Calculated properties

Mn3Pt (Pm-3n) by HSE06 hybrid DFT (remark: not the ground state) -> elastic stiffness constant C44 14.03 GPa, maximum site-projected spin moment 4.310 Bohr magnetons, VRH Poisson's ratio 0.364, longitudinal sound velocity vl (polycrystalline) 3.990 km/s, vt (polycrystal) 1.846 km/s, Debye temperature from elastic constants 242.6 K [experiment: Mn3Pt (cubic, Pm-3m): ordered moment 3 μB (for Mn, 77 K)]
Sc2NO (R-3m) by SevenNet-l3i5 (machine-learned potential) -> elastic stiffness constant C44 103.8 GPa, VRH Poisson's ratio 0.257, longitudinal sound velocity vl (polycrystalline) 8.313 km/s, vt (polycrystal) 4.755 km/s, Debye temperature from elastic constants 700.9 K